First-principles data

Task: estimate the LDA+U result for CsCrSb₂S₇ (space group C2).
Answer: maximum spin magnetic moment on a single atom 3.144 Bohr magnetons

Q: What does rMS-RPBEl give for Cs₂NiBr₅ (space group P4/mmm)?
A: The maximum spin magnetic moment on a single atom is 0.705 Bohr magnetons.